DFT results

Compound, Space group, Functional, Result
Rb₂Ag₂BaCl₆ (rubidium silver barium chloride), "C2/m, #12", r2SCAN+rVV10, NN Ag–Cl separation 2.44 Å; NN Ba–Cl separation 3.02 Å; NN Rb–Cl separation 3.25 Å
RbAcCuO3, C2/m, r2SCAN+U, NN Cu–O separation 1.93 Å; NN Ac–O separation 2.51 Å; NN Rb–O separation 2.90 Å
Na₂CaZrSe₄ (sodium calcium zirconium selenide), "P2/m, #10", r2SCAN+rVV10, NN Zr–Se separation 2.68 Å; NN Ca–Se separation 2.89 Å; NN Na–Se separation 2.90 Å
LaCrO₄Cl, "C2/m, #12", r2SCAN meta-GGA, NN Cr–O separation 1.61 Å; NN La–O separation 2.47 Å; NN La–Cl separation 2.83 Å
Ba3Ag3Au2, Cmcm, r2SCAN meta-GGA, distance between nearest silver atoms 2.75 Å; NN Ag–Au separation 2.81 Å; NN Ba–Au separation 3.43 Å
AgTa4S8, Pm, r2SCAN+rVV10, NN Ag–S separation 2.38 Å; NN Ta–S separation 2.43 Å
Na₂PbMgO₄ (sodium lead magnesium oxide), "P2/m, #10", r2SCAN meta-GGA, NN Mg–O separation 2.13 Å; NN Pb–O separation 2.13 Å; NN Na–O separation 2.39 Å
Ti₄AuGeN₂, "P6̄m2, #187", r2SCAN meta-GGA, NN Ti–N separation 2.07 Å; NN Ti–Ge separation 2.70 Å; NN Ti–Au separation 2.84 Å
MgNiSi₂ (magnesium nickel silicide), "Cmcm, #63", r2SCAN meta-GGA, NN Ni–Si separation 2.37 Å; NN Mg–Ni separation 2.50 Å
Sc4CuZn2Ga, R-3m, r2SCAN meta-GGA, NN Sc–Cu separation 2.81 Å; NN Sc–Zn separation 2.81 Å; NN Sc–Ga separation 2.88 Å
FeRhSb₄ (iron rhodium antimonide), "P1̄, #2", r2SCAN meta-GGA, NN Fe–Sb separation 2.56 Å; NN Rh–Sb separation 2.61 Å
intermetallic Ir₃Au₂In₈, "Cmmm, #65", r2SCAN meta-GGA, NN Ir–In separation 2.76 Å; NN Au–In separation 2.78 Å
Zr₄ZnC₃ (zirconium zinc carbide), "P6₃/mmc, #194", r2SCAN meta-GGA, NN Zr–C separation 2.26 Å; NN Zr–Zn separation 3.01 Å
LaRhIrSnP, "P4/nmm, #129", r2SCAN meta-GGA, NN Rh–P separation 2.39 Å; NN Ir–Sn separation 2.63 Å; NN La–P separation 3.17 Å
intermetallic Y₆Ag₅, "Immm, #71", r2SCAN meta-GGA, NN Y–Ag separation 3.08 Å
Sr₂ScNpO₆ (strontium scandium neptunium oxide), "P2₁/c, #14", r2SCAN meta-GGA, NN Sc–O separation 2.12 Å; NN Np–O separation 2.14 Å; NN Sr–O separation 2.51 Å
V2Fe2Co, Cmcm, r2SCAN meta-GGA, NN Fe–Co separation 2.48 Å; NN V–Fe separation 2.48 Å
Rb₂CuCo₃F₁₂ (rubidium copper cobalt fluoride), "P1̄, #2", r2SCAN+U, NN Co–F separation 1.84 Å; NN Cu–F separation 1.88 Å; NN Rb–F separation 2.99 Å
LaNdCu₂O₂S₂, "P4mm, #99", r2SCAN meta-GGA, NN Nd–O separation 2.33 Å; NN La–O separation 2.35 Å; NN Cu–S separation 2.40 Å
Na2BiS3, P-1, r2SCAN meta-GGA, distance between nearest sulfur atoms 2.12 Å; NN Bi–S separation 2.53 Å; NN Na–S separation 2.70 Å
Tl₂AgSrCl₅ (thallium silver strontium chloride), "Cmc2₁, #36", r2SCAN+rVV10, NN Ag–Cl separation 2.52 Å; NN Sr–Cl separation 2.87 Å; NN Tl–Cl separation 3.11 Å
SrTi₂N₃ (strontium titanium nitride), "Immm, #71", r2SCAN meta-GGA, NN Ti–N separation 1.95 Å; NN Sr–N separation 2.71 Å
intermetallic MoRu₃Al₂, "P4/mmm, #123", r2SCAN meta-GGA, NN Ru–Al separation 2.56 Å; NN Mo–Ru separation 2.64 Å
Th₂H₂SeS₂, "R3̄m, #166", r2SCAN+rVV10, NN Th–H separation 2.33 Å; NN Th–S separation 2.77 Å; NN H–Se separation 3.01 Å
intermetallic Ti₂Ta₆V, "C2/m, #12", r2SCAN meta-GGA, NN Ti–V separation 2.76 Å; distance between nearest tantalum atoms 2.80 Å
C₁₀H₆Cu₂N₄, "C2/c, #15", r2SCAN+rVV10, NN C–H separation 1.08 Å; NN C–N separation 1.17 Å; distance between nearest carbon atoms 1.38 Å; NN Cu–C separation 1.83 Å
BaAgTeSe3, P21/m, r2SCAN+rVV10, NN Te–Se separation 2.52 Å; NN Ag–Se separation 2.75 Å; NN Ba–Se separation 3.24 Å
La₁₂GeSi₆, "Im3̄, #204", r2SCAN meta-GGA, distance between nearest silicon atoms 2.34 Å; NN La–Si separation 2.99 Å; NN La–Ge separation 3.66 Å
intermetallic Pt₈Au, "Immm, #71", r2SCAN meta-GGA, distance between nearest platinum atoms 2.77 Å; distance between nearest gold atoms 2.78 Å
RbNaBeBr₄ (rubidium sodium beryllium bromide), "P2₁/m, #11", r2SCAN+rVV10, NN Be–Br separation 2.16 Å; NN Na–Br separation 2.89 Å; NN Rb–Br separation 3.33 Å
intermetallic Y₃NiCu₃, "C2/m, #12", r2SCAN meta-GGA, NN Ni–Cu separation 2.38 Å; distance between nearest copper atoms 2.50 Å; NN Y–Ni separation 2.81 Å; NN Y–Cu separation 2.86 Å
NbI5Br, Cm, r2SCAN+rVV10, NN Nb–Br separation 2.42 Å; NN Nb–I separation 2.68 Å